Calculated properties

* TiN(111), with a full layer of NH in the places of the next N, surface Ti atom (bonded to 3 N, and to O of the adsorbate; 0.7 Å above the adsorbate-free surface's top heavy atom) beside intact adsorbed OH, coverage 1.08 per nm²: r²SCAN on r²SCAN+rVV10 geometries (remark: an idealized termination; a bond of the surface opens) ground-state q_Bader(Ti) 2.11 e, Bader charge on core-ionised Ti, counting the hole's positive charge 1.77 e
* amorphous HfO2 between Ti3AlC(001) electrodes, Ti atom (bonded to 1 H at 1.96 Å, 2 C at 2.07 Å and 2 Al at 2.86 to 2.99 Å; bonded to the added H; 2.2 Å into the electrode from the electrode's other outer plane) at interstitial H (4.0 Å into the electrode from the electrode's outer plane) in a stack: r2SCAN (remark: one small model of the interface; the stack's own moments are left out) q_Bader(Ti) in the ground state 1.29 e
* single Ti atom inserted into an amorphous SiN:H network with 20 at.% H, charge q = +1, average of all cells: r2SCAN (remark: the glass is a bond-switching model; charge or spin leaves the guest in some cells) atoms-in-molecules charge of Ti at the migration TS 1.53 e, M_tot (migration transition state) 1 Bohr magnetons, d_NN(Ti) at the migration transition state 1.97 Å, host strain energy at the saddle point of the hop 4.36 eV
* bare anatase TiO2(101), surface Ti atom (bonded to 5 O, and to N of the adsorbate; 0.6 Å below the adsorbate-free surface's top heavy atom; one of 3 alike) beside the adsorbed product of the step Ta(NMe2)5 → Ta(NMe2)4* + NMe2*, coverage 0.86 per nm²: r²SCAN on r²SCAN+rVV10 geometries (remark: the product may have lower forms; less sure, as electrons probably drifted into a level that the hole pulls down) Bader charge on core-ionised Ti, counting the hole's positive charge 2.04 e
* niobium diboride (space group P6/mmm, hexagonal), vacancy-mediated Ti diffusion, substituting for Nb, as a complex with a vacant Nb site: r2SCAN Q_B(Ti, TS) from Bader charge analysis 1.43 e, magnetic moment of Ti at the transition state 0 Bohr magnetons, relaxation volume ΔV_rel at the transition state 0.4 Å³, d_min(Ti-B) at the TS 2.34 Å, d_min(Ti-Nb) at the TS 2.63 Å
* clean C54-TiSi2(001), surface Ti atom (bonded to 8 Si, and to F of the adsorbate; level with the adsorbate-free surface's top heavy atom) beside intact adsorbed octafluorocyclobutane, coverage 0.64 × 10¹⁴ cm⁻²: r²SCAN on r²SCAN+rVV10 geometries (remark: the thin slab distorts; the surface is metastable, as it has a lower form; at best metastable, as a reacted form is lower) ground-state q_Bader(Ti) 1.25 e, Bader charge on core-ionised Ti, counting the hole's positive charge 0.85 e
* TaN (space group P-62m), Ti migration by the vacancy mechanism, on Ta's site, paired with a vacancy of Ta: r2SCAN Q_B(Ti, TS) from Bader charge analysis 1.79 e, magnetic moment of Ti at the transition state 0 Bohr magnetons, relaxation volume ΔV_rel at the transition state -2.4 Å³, d_min(Ti-N) at the TS 2.11 Å
* TiN(001)/a-SiO2/TiN(001) MIM structure with 1.7 added oxygen atoms per nm², Ti atom (bonded to 4 N at 2.08 to 2.12 Å; 2.1 Å from the defect's centre; 2.1 Å into the electrode from the electrode's other outer plane) at an N vacancy (4.2 Å into the electrode from the electrode's outer plane) in a stack: r2SCAN (remark: one small model of the interface) q_Bader(Ti) in the ground state 1.31 e